Computed values

With r2SCAN+rVV10, we obtain for a surface Al atom (bonded to 6 O; 0.7 Å below the adsorbate-free surface's top heavy atom) beside the adsorbed product of the step SiMe3(NMe2) → SiMe3* + NMe2* on bare α-Al2O3(0001) (coverage 0.73 per nm²) (remark: the product may have lower forms) a smallest bond length d(Al–O) of 1.73 angstrom and a distance from Al to its farthest bonded O neighbor of 2.12 angstrom.